First-principles data

Formula, Case, Theory, Remark, IR band intensity per simulation cell (electric field along the surface normal) [km/mol]
α-cristobalite SiO2(101) with 4.9 single silanols per nm², "band of the O-H stretch of OH bonded to Hf (the higher in wavenumber of 2 such; one mode per cell) at the reacting site before the step O-HfCl(OH)2* + H2O → O-Hf(OH)3* + HCl (earlier: HfCl4 binds at O-H and loses Cl as HCl, then H2O replaces the grafted group's Cl with OH, releasing HCl (twice)), 1.6 nm² cell", r2SCAN+rVV10, not checked against measurements, 4.7